First-principles data

Cs2RbWCl6 in Fm-3m, #225 by PBEsol -> formation energy from the elements -1.4 eV per atom
tungsten oxytetrachloride in I4, #79 by vdW-DF-cx -> formation energy from the elements -1.6 eV per atom [measured: formation enthalpy -671 kJ/mol (298 K)]